* W-site Zr in amorphous Ta$_{40}$W$_{35}$Si$_{25}$, averaged over sites: PBEsol on r2SCAN geometries (remark: not checked against measurements; a learned potential made the glass; only 1 site gave a value; sites were chosen for an easy hop of the host's atom) impurity–vacancy binding energy with a neighboring V_W (positive values mean attraction) -0.27 eV, E$_m$ (hop into adjacent W vacancy) 1.69 eV, activation energy offset from tungsten self-diffusion by vacancy hopping (migration energy difference minus vacancy binding energy) -0.77 eV
* Ag substituting for Si at the (011) twin boundary in MnP-type NiSi, 1.51 solute atoms per nm²: PBEsol (remark: not checked against measurements; the solute's site lies off the boundary plane) minimum E$_{seg}$ with respect to an equivalent bulk NiSi site (negative if bound) 0.09 eV